DFT results

Compound & Symmetry & System & Method & Remark & Result \\
\hline
La-Mn-Pt compound La₂MnPt₉ & P4/mmm, no. 123 & neutral vacancy on the Pt sublattice (site 3 of 4), 24 atoms per supercell, pure elements as reference & DFT-r2SCAN & doubtful: it includes the strain energy of another functional's geometry & defect formation energy 0.9 eV \\
SrSc4Ni5 & P4/mmm & (110) surface, 9.0 Å film & DFT-HSE06 & doubtful: it includes the strain energy of another functional's geometry & surface energy 1.1 J/m² \\
Sr-Mg-Pt-Zn compound SrMgPt₂Zn & I4̄m2, no. 119 & La dopant on a Sr site, 1/5 substitution & DFT-HSE06 & - & density of states within about 0.4 eV of the Fermi level 0.315 states/eV per atom \\
gallium telluride (Ga₂Te₃) & I4₁md, no. 109 & Si dopant on a Ga site, 1/12 substitution & DFT-r2SCAN & - & lattice constant a 7.775 Å; lattice constant c 11.79 Å; mean distance from the doped site to its 4 nearest neighbours 2.609 Å; change in volume per atom -0.372 % \\
ZrS2I2 & - & Cl substituting for I in a sheet, 1 in 12 & HSE12 & - & calculated widest gap near the Fermi level 2.743 eV; calculated gap between filled and empty levels 2.743 eV \\
CaAg2Se2 & P-3m1 & (11-20) surface, 8.6 Å film & DFT-PBEsol & - & electron affinity 3.8 eV \\
Ta-Pd compound TaPd₃ & Pmmn, no. 59 & (0 0 1) face, film thickness 14.5 Å & DFT-r2SCAN & - & mean distance to the nearest neighbour 2.704 Å; distance between the film's outermost nuclei 12.86 Å; shortest distance between two atoms 2.665 Å \\
Ba₂NiB₂O₆ & C2/m, no. 12 & (1 0 0) face, film thickness 12.3 Å & DFT-PBEsol & - & surface energy 0.7 J/m² \\
CuGaSiO4 & I212121 & Sb substituting for Si, 1 in 4 & DFT-HSE06 & - & calculated widest gap near the Fermi level 1.172 eV; calculated gap between filled and empty levels 1.027 eV; net spin moment of the cell 1 μB; largest spin moment on one atom 0.585 μB \\
SnSi3CGe3 & R3m & - & r2SCAN+SOC & - & density of states within about 0.4 eV of the Fermi level 0.033 states/eV per atom \\
Nb-W-Mo compound Nb₅W₂Mo₅ & C2/m, no. 12 & neutral vacancy on the Nb sublattice (next to 6 Mo, 6 Nb and 2 W), 36-site supercell & DFT-r2SCAN & - & density of states within about 0.4 eV of the Fermi level 0.665 states/eV per atom \\
Mo-Cu-Al compound MoCu₂Al₆ & P3̄m1, no. 164 & - & DFT-HSE06 & - & density of states within about 0.4 eV of the Fermi level 0.298 states/eV per atom \\
InSbS & C2/m & sheet, 1 layer & r2SCAN+D3(BJ) & - & cleavage energy 0.3 J/m² \\
hafnium silicide (Hf₂Si) & I4/mcm, no. 140 & (1 0 0) face, film thickness 13.0 Å & DFT-HSE06 & - & density of states within about 0.2 eV of the Fermi level 0.397 states/eV per atom \\
La₃CuSiSe₇ & P6₃, no. 173 & As dopant on a Se site (site 2 of 3), 1/14 substitution & DFT-r2SCAN & - & lattice constant a 10.79 Å; lattice constant c 6.120 Å; mean distance from the doped site to its nearest neighbour 2.345 Å; change in volume per atom -0.025 % \\
Mn₆CN₂ & P3̄1m, no. 162 & (112̄0) face, film thickness 7.1 Å & DFT-PBEsol & - & work function 3.8 eV \\
Be₆SeS₅ & P31m, no. 157 & - & DFT (LDA) & - & energy of formation -1.0 eV per atom \\
Fe3CoNi3 & R3m & (11-20) surface, 6.2 Å film & DFT-PBEsol & - & work function 4.4 eV \\
sodium terbium sulfide (NaTbS₂) & R3̄m, no. 166 & - & DFT-PBEsol & - & largest spin moment on one atom 5.863 μB \\
lanthanum vanadium oxide (LaVO₄) & P4/nbm, no. 125 & (1 0 0) face, film thickness 11.5 Å & PET-OMAD-S (machine-learned potential) & - & surface energy 0.2 J/m² \\
Sn₅S₆Se₄ & - & isolated sheet & r2SCAN+rVV10 & - & ionization potential 6.5 eV \\
Ru-Rh-Al compound Ru₃RhAl₄ & P4/mmm, no. 123 & - & DFT-PBEsol & - & calculated band gap 0.0 eV \\
uranium lanthanum oxide (ULa₂O₆) & P3̄m1, no. 164 & (112̄0) face, film thickness 3.9 Å & SevenNet-0 (machine-learned potential) & - & surface energy 0.5 J/m² \\
LiNbO3-type LiTaO₃ & - & P dopant on an O site, 1/24 substitution & r2SCAN+D3(BJ)-ATM & - & substitution energy 7.9 eV \\